First-principles data

Within r²SCAN+rVV10, hexagonal Cs$_{2}$NaAs (P6$_{3}$/mmc, No. 194) is found to have a total magnetic moment per atom of 0.00 μB/atom. Within HSE06+D3, monoclinic Cs$_{8}$PbSn$_{3}$Te$_{12}$ (C2, No. 5) is found to have a total magnetic moment per atom of 0.00 μB/atom. Within r²SCAN, orthorhombic Y$_{2}$OSe$_{2}$ (Pnma, No. 62) is found to have a total magnetic moment per atom of 0.00 μB/atom. Within r²SCAN+rVV10, tetragonal LiBa$_{2}$ScSi$_{2}$ (P$\bar{4}$m2, No. 115) is found to have a total magnetic moment per atom of 0.00 μB/atom. orthorhombic K$_{2}$Sn$_{2}$O$_{3}$ (Pnma, No. 62) was studied in r²SCAN, where its total magnetic moment per atom equals 0.00 μB/atom. rhombohedral germanium telluride (R$\bar{3}$m, No. 166) was studied in r²SCAN, where its total magnetic moment per atom equals 0.00 μB/atom. Within GGA-PBEsol, rhombohedral Zr$_{3}$GaC$_{2}$Sb (R3m, No. 160) is found to have a total magnetic moment per atom of 0.00 μB/atom. Within r²SCAN+rVV10, monoclinic RbKCuVSe$_{4}$ (C2, No. 5) is found to have a total magnetic moment per atom of 0.00 μB/atom. trigonal AlSi$_{10}$C$_{12}$P (P3, No. 143) was studied in r²SCAN, where its total magnetic moment per atom equals 0.00 μB/atom. Within r²SCAN, rhombohedral K$_{7}$LaRhTa$_{7}$O$_{24}$ (R3m, No. 160) is found to have a total magnetic moment per atom of 0.00 μB/atom. Within r²SCANh, IrIn8Ga24P31 (R3m) is found to have a total magnetic moment per atom of 0.00 μB/atom. CaCoGe3 (Pm-3n) was studied in r²SCAN, where its total magnetic moment per atom equals 0.00 μB/atom. HgTe2 (P3221) was studied in HSEsol, where its total magnetic moment per atom equals 0.00 μB/atom. tetragonal MnNbO$_{5}$ (P4/n, No. 85) was studied in r²SCAN+rVV10, where its total magnetic moment per atom equals 0.00 μB/atom. Within r²SCAN, rhombohedral LuBi(BO$_{3}$)$_{2}$ (R$\bar{3}$, No. 148) is found to have a total magnetic moment per atom of 0.00 μB/atom. tetragonal YAu$_{2}$ (I4/mmm, No. 139) was studied in r²SCAN, where its total magnetic moment per atom equals 0.00 μB/atom. Within r²SCAN+rVV10, tetragonal CaLa$_{2}$AlBr$_{3}$ (P4/mmm, No. 123) is found to have a total magnetic moment per atom of 0.00 μB/atom. orthorhombic La$_{2}$HfO$_{5}$ (Pnma, No. 62) was studied in r²SCAN, where its total magnetic moment per atom equals 0.00 μB/atom. Within r²SCAN, K4BaSrO4 (P-3m1) is found to have a total magnetic moment per atom of 0.00 μB/atom. Within r²SCAN, rhombohedral thorium pyrophosphate (R$\bar{3}$, No. 148) is found to have a total magnetic moment per atom of 0.00 μB/atom. rhombohedral Lu$_{6}$Os$_{6}$Ga$_{16}$Si (R3m, No. 160) was studied in r²SCAN, where its total magnetic moment per atom equals 0.00 μB/atom. Zn2SnGeP4 (I-4) was studied in r²SCAN, where its total magnetic moment per atom equals 0.00 μB/atom. Within r²SCAN, ZrGaAl2 (P4/mmm) is found to have a total magnetic moment per atom of 0.00 μB/atom. rhombohedral LaGeSe$_{3}$ (R$\bar{3}$, No. 148) was studied in HSE06+D3, where its total magnetic moment per atom equals 0.00 μB/atom. rhombohedral La$_{7}$MgMn$_{4}$Fe$_{3}$O$_{24}$ (R3, No. 146) was studied in HSE, where its total magnetic moment per atom equals 0.00 μB/atom. Sr4ScAlO6Cl2 (Pmma) was studied in r²SCAN+rVV10, where its total magnetic moment per atom equals 0.00 μB/atom. Within r²SCAN+rVV10, orthorhombic Sc$_{4}$RuBr$_{6}$ (Pbam, No. 55) is found to have a total magnetic moment per atom of 0.00 μB/atom. beta-GaSe (P63/mmc) was studied in r²SCAN+D4, where its total magnetic moment per atom equals 0.00 μB/atom. Mg₇Hg₇ZnTcSe₈S₈ (Pm, No. 6) was studied in r²SCAN+rVV10, where its total magnetic moment per atom equals 0.00 μB/atom. Within r²SCAN+U+rVV10, triclinic Cu$_{3}$Si$_{4}$O$_{10}$(OH)$_{2}$ (P$\bar{1}$, No. 2) (remark: the magnetic order is undecided) is found to have a total magnetic moment per atom of 0.05 μB/atom. Within GGA-PBEsol, trigonal YSn$_{4}$Te$_{2}$ (P$\bar{3}$m1, No. 164) is found to have a total magnetic moment per atom of 0.00 μB/atom. triclinic Cs$_{2}$(S$_{7}$O$_{22}$)(SO$_{3}$) (P1, No. 1) was studied in r²SCAN+rVV10, where its total magnetic moment per atom equals 0.00 μB/atom.